DFT results

Calculations on neutral oxygen in an interstitial position (O$_\text{i}$) in Si$_3$C (Cmcm) (32-atom host supercell, C-rich regime) with DFT (PBEsol) yield a ΔE$_f$ of -3.1 eV.
Calculations on a (0001)-oriented Pt$_4$B surface (R-3m) (10.5-Å-thick slab) with vdW-DF3-opt2 yield a density of electronic states g(E) within roughly 0.2 eV on either side of the Fermi level of 0.729 states/eV per atom.
With HISS, we obtain for a (001) film of CaIrO$_3$ (ca. 10 Å thick, outermost oxygen exchanged for selenium) a net magnetic moment μ of 0.1 μB/atom.
Calculations on V$_5$W$_4$Ru (P4/mmm) with AM05 (remark: doubtful: it includes the strain energy of another functional's geometry) yield a formation enthalpy of -0.1 eV per atom.
Calculations on a substitutional chlorine impurity at the bromine site (ClBr) in Ba$_2$H$_3$Br (P-3m1) (1-in-9 replacement) with DFT (r2SCAN) yield a cell parameter a of 4.454 angstrom, a c lattice constant of 7.588 angstrom, a mean dopant–neighbour distance over the 14 closest atoms of 3.568 angstrom and a lattice volume change on a per-atom basis of -0.578 %.
With DFT (PBEsol), we obtain for ordered MgAg$_2$Sn$_{0.5}$Ge$_{0.5}$Se$_4$ (C2) (remark: doubtful: the gap is so narrow that the bands may be inverted) a directionally averaged hole effective mass (harmonic mean) of 0.147 m0.
Calculations on a (10-10)-oriented Cr$_2$Al surface (P-3m1) (7.0-Å-thick slab) with DFT (r2SCAN) yield an E$_{vac}$ − E$_F$ of 3.9 eV.
Calculations on ScGe$_2$ (C2/c) with HISS yield a density of electronic states g(E) within roughly 0.4 eV on either side of the Fermi level of 0.303 states/eV per atom.
With r2SCAN+D3(BJ), we obtain for Y substituting for Zr in Hf3ZrS7Te (P3m1) (1 in 4) a cell parameter a of 3.680 angstrom, a c lattice constant of 24.15 angstrom, a mean dopant–neighbour distance over the 3 closest atoms of 2.610 angstrom and a lattice volume change on a per-atom basis of 0.916 %.
With TM, we obtain for Ti$_3$VC$_2$Sb$_2$ (P3m1) a density of electronic states g(E) within roughly 0.2 eV on either side of the Fermi level of 0.503 states/eV per atom.
With BEEF-vdW, we obtain for Sc$_2$Cu$_2$In (P4/mbm) (remark: doubtful: it includes the strain energy of another functional's geometry) a formation enthalpy of -0.3 eV per atom.
With DFT (LDA), we obtain for a (100)-oriented Pb$_3$Sn$_2$SeTe$_4$ surface (Imm2) (8.9-Å-thick slab) a conduction band minimum below the vacuum level of 4.2 eV.
Calculations on neutral hydrogen in an interstitial position (H$_\text{i}$) in NaCaYF$_6$ (P3) (27-atom supercell) with WC yield a total magnetic moment per cell of 1 μ_B and a maximum local spin moment of 0.450 μ_B.
Calculations on a substitutional zinc impurity at the magnesium site (ZnMg) (site 2 of 3) in Ba$_2$Mg$_4$GaSn$_3$ (C222) (1-in-12 replacement) with PET-OMAD-S (machine-learned potential) yield a substitutional energy of 0.5 eV.
With DFT (r2SCAN), we obtain for a neutral copper monovacancy (VCu) in Pd$_5$Au$_2$Cu (I4/mmm) (32-atom supercell) an average outward displacement of the defect's nearest neighbors of -0.005 angstrom and a maximum change in position of a host atom of 0.020 angstrom.
Calculations on a neutral palladium monovacancy (VPd) in Mg$_4$Pt$_2$PdAg (R-3m) (32-atom supercell) with HSEsol yield a density of electronic states g(E) within roughly 0.4 eV on either side of the Fermi level of 0.285 states/eV per atom.